Calculations on Sn2SeTe [Cm] with r2SCAN+rVV10 yield an avg. NN distance at the Sn site (5 neighbors) of 3.111 Å.